Calculations on YSc3InN5 (space group Cm, no. 8) with PBEsol yield a computed band gap of 0.45 eV.